Calculated properties

Ga$_2$AlPSb$_2$ (space group I$\bar{4}$m2, tetragonal), tin on the antimony site, substitution level 1/10 / r²SCAN / cell parameter a 4.168 Å / lattice parameter c 17.98 Å / ⟨d⟩ from the doped site to its 4 NNs 2.606 Å / change in cell volume per atom 0.169 %
(001) Pb$_2$CdTe$_3$ surface (space group Immm, orthorhombic), 13.2 Å thick film / r2SCAN+rVV10 / surface energy γ 0.46 J m-2
Ta$_2$PtAl$_3$ (space group R$\bar{3}$m, rhombohedral), neutral tantalum vacancy, 24-atom supercell / rev-vdW-DF2 / N(E) within ~0.4 eV of E$_F$ 0.500 states/eV per atom
Ti4C3O (space group Cmmm), neutral C vacancy (site 2 of 2), 32-atom cell, from the pure elements / r2SCAN+D3(BJ)-ATM / E$_f$ 1.26 eV
(101) silver tetrabromomercurate surface (space group I$\bar{4}$2m, tetragonal), 16.1 Å thick film / r²SCAN / nearest-neighbor distance averaged over all atoms 2.634 Å / vertical distance between the film's topmost and bottommost nuclei 15.18 Å / shortest interatomic distance 2.570 Å
Ca3N2 (space group P-3m1), (10-11) surface, 17.8 Å film / TASK / IP 1.80 eV
HfAsO4F (space group C2/m), neutral F vacancy, 28-atom cell / r²SCAN / total magnetization of the cell 1 μ_B / largest local spin magnetic moment μ$_{spin}$ 0.184 μ_B
V$_{18}$CuNi$_2$P$_3$ (space group P3, trigonal) / GGA-PBEsol / N(E) within ~0.4 eV of E$_F$ 1.106 states/eV per atom / energy of mixing ΔE$_{mix}$ (reference states: V$_6$NiP and V$_6$CuP, both in space group P3) -1.111 meV/atom
Ca$_4$Al$_3$Si (space group Pmm2, orthorhombic) / GGA-PBEsol / N(E) within ~0.4 eV of E$_F$ 0.610 states/eV per atom
Sn$_4$Zn$_4$Te$_7$Se (space group Cm, monoclinic) / DFT-LDA (remark: doubtful: it includes the strain energy of another functional's geometry) / energy of mixing ΔE$_{mix}$ (reference states: SnZnSe$_2$ and SnZnTe$_2$, both in space group Pmn21) 7.612 meV/atom
wurtzite AlN (space group P63mc), Bi substituting for Al, 1 in 36 / PET-OMat-S (machine-learned potential) / substitutional energy 7.01 eV
(001) tellurium surface (space group Pm$\bar{3}$m, cubic), 16.2 Å thick film / r2SCAN+SOC (remark: doubtful: it includes the strain energy of another functional's geometry) / surface energy γ 0.20 J m-2
ZrInSn2 (space group P4/mmm), (110) surface, 10.9 Å film / mBEEF / N(E) within ~0.2 eV of E$_F$ 0.546 states/eV per atom
(100) WCo$_2$Pt surface (space group I$\bar{4}$m2, tetragonal), 7.3 Å thick film / HSE / net spin moment 0.87 μB per atom
Ba$_3$SrAs (space group R$\bar{3}$m, rhombohedral), rubidium on the barium site, substitution level 1/21 / HSE / N(E) within ~0.4 eV of E$_F$ 0.870 states/eV per atom
Sr$_3$MgIn (space group Cmcm, orthorhombic) / TM / N(E) within ~0.2 eV of E$_F$ 0.705 states/eV per atom
Cs$_3$As$_2$Cl$_9$ (space group P$\bar{3}$m1, trigonal), barium on the cesium site (site 2 of 2), substitution level 1/6 / GGA-PBEsol / total magnetization of the cell 1 μ_B / largest local spin magnetic moment μ$_{spin}$ 0.364 μ_B
NbPd$_2$, (010) slab, film thickness ~10 Å / r²SCAN / N(E) within ~0.2 eV of E$_F$ 0.821 states/eV per atom
Cu$_3$AgHg$_2$Si$_2$Se$_4$Te$_4$ (space group C2, monoclinic) / HSE (remark: doubtful: it includes the strain energy of another functional's geometry) / energy of mixing ΔE$_{mix}$ (reference states: Cu$_2$HgSiSe$_2$Te$_2$ and Ag$_2$HgSiSe$_2$Te$_2$, both in space group Aem2) 12.17 meV/atom
Pt2Si (space group I4/mmm), Bi substituting for Pt, 1 in 32 / vdW-DF2 (remark: doubtful: it includes the strain energy of another functional's geometry) / substitutional energy 3.60 eV
LaAlWO$_6$ (space group P312, trigonal), titanium on the lanthanum site, substitution level 1/6 / B3LYP / computed largest energy gap near the Fermi level 2.863 eV / computed electronic gap between occupied and empty levels 1.874 eV / total magnetization of the cell 1 μ_B / largest local spin magnetic moment μ$_{spin}$ 0.612 μ_B
Rb$_4$HCl$_2$Br (space group P2/m, monoclinic), neutral chlorine vacancy (site 1 of 2), 32-atom supercell / r²SCAN / average outward relaxation of the first-neighbor shell around the defect 0.000 Å / displacement d$_{max}$ of the most displaced host atom 0.016 Å
Cs$_2$GeCl$_4$Br$_2$ (space group I4/mmm, tetragonal) / AM05 / K$_0$ 10 GPa
Cu2CdSnTe4 (space group I-42m), Ag substituting for Cu, 1 in 8 / PET-OMat-S (machine-learned potential) / substitutional energy 0.00 eV